{"compound": "freestanding (100)-oriented tetragonal Hf₀.₅Zr₀.₅O₂ (P42/nmc) thin film with a thickness of 8 cation layers", "system": "Miller indices referred to a 3.6 × 3.6 × 5.2 Å cell, alternating Hf and Zr planes, 1 NH₃ adsorbed per 37 Å² cell on each surface", "method": "r²SCAN+rVV10", "remark": "not checked against measurements; it may have no barrier to the lower form; sensitive to the arrangement of H; only metastable", "absolute difference in E_vac between the top and bottom surfaces [eV]": 0.00}
{"compound": "isolated slab with 5 metal-atom layers built from bulk Fm-3m ZrO₂ in the (111) orientation", "system": "45 Å² surface cell, 1 HF added to each of the top and bottom faces", "method": "PBEsol on r²SCAN+rVV10 geometries", "remark": "not checked against measurements; the film left that phase as it relaxed, and what it became depends on the search; sensitive to the arrangement of H", "absolute difference in E_vac between the top and bottom surfaces [eV]": 0.00}
{"compound": "unsupported (001) thin film of β-phase (C2/m) Ga₂O₃ with a thickness of 3 cation layers", "system": "pristine surface, indexed using lattice parameters 12.2, 3.0 and 5.8 Å", "method": "HSE06 on r²SCAN+rVV10 geometries", "remark": "not checked against measurements; it may have no barrier to the lower form; only metastable", "absolute difference in E_vac between the top and bottom surfaces [eV]": 0.43}
{"compound": "antipolar o-HfO₂ (201) film (Pbca, freestanding, 8 cation layers thick)", "system": "indexing cell 10.0 Å × 5.2 Å × 5.0 Å, H₂O uptake of 3 per 74 Å² per side", "method": "PBEsol on r²SCAN+rVV10 geometries", "remark": "not checked against measurements; sensitive to the arrangement of H", "absolute difference in E_vac between the top and bottom surfaces [eV]": 0.37}